Compound, Space group, System, Functional, Remark, E_form [eV]
ordered PbS0.5Se0.25Te0.25, "P-1, no. 2", "V_Se (q = 0), 32-atom cell, from the pure elements", rev-vdW-DF2, doubtful: it includes the strain energy of another functional's geometry, 2.31
ordered Hf0.25Zr0.5Ti0.25N, "P3m1, no. 156", "V_N (q = 0) (next to 3 Hf and 3 Zr), 32-atom cell, from the pure elements", PBEsol, -, 3.62
Fe2Co3Ge, P-3m1, "neutral Co-on-Fe antisite, 36-atom cell, from the pure elements", GAM, doubtful: it includes the strain energy of another functional's geometry, 0.51
In2ScNaCl6, "R3, no. 146", "In_i (q = 0), 30-atom cell, from the pure elements", AM05, doubtful: it includes the strain energy of another functional's geometry, 1.75